DFT results

[rSCAN] Sn3S5Se (space group P3m1): calculated smallest direct gap = 1.556 eV
[PET-OMat-S (machine-learned potential)] TaW2Ge3Si3 (space group I4mm): lowest optical phonon at the zone centre (negative if imaginary) = 91.89 cm⁻¹
[HSE06@PBE] Mg2ZnO3 (space group P63mc, hexagonal): calculated band gap = 4.03 eV
[rev-vdW-DF2] MgPb3O4 (space group P4mm, tetragonal): density = 7.875 g/cm³, mean distance to the nearest neighbour = 2.223 Å, lattice constant a = 4.016 Å, lattice constant c = 9.282 Å, mean distance from the Pb site to its 4 nearest neighbours = 2.341 Å